Q: What does HSE06 give for the Ca–N complex (Ca_Y–N_O) in cubic Y2O3 (space group Ia-3, No. 206) (charge -1, spin 1/2, on the Y site with 6 O at a mean 2.28 Å, about C1 symmetry, nucleus: Y with 1 N at 2.27 Å and 5 O at 2.27 to 2.33 Å, 2.27 Å from the atom with the most spin) (remark: the isotropic part lacks core polarization)?
A: The isotropic part of the ⁸⁹Y hyperfine tensor is 8.85 MHz and the anisotropic ⁸⁹Y hyperfine parameter b (A∥ = a + 2b) is -0.34 MHz.